First-principles data

* chalcopyrite GaLiSe2: DFT-PBEsol (remark: without LO-TO splitting) maximum zone-center phonon frequency (no LO-TO splitting) 343 cm⁻¹